r2SCAN+D3(BJ) gives As substituting for S (site 1 of 3) in Sn4S3Se5 in Pm (1 in 6) a lattice constant a of 5.900 angstrom, a unit cell dimension b of 3.815 angstrom, a unit-cell parameter c of 13.14 angstrom, an average of the 3 shortest interatomic distances from the doping site of 2.706 angstrom and a lattice volume change on a per-atom basis of -2.047 %.
PBEsol gives a (0001) slab of tellurium-I (6.0-Å-thick slab) a surface energy per unit area of 0.2 J m-2.